Calculated properties

Mn3Pd5Sn2 (10-17) surface (space group R-3m); r2SCAN; surface energy 1.21 J/m2
Mg2ZnS3 (space group Cmc21), (100) surface; r²SCAN+rVV10; surface energy 0.67 J/m2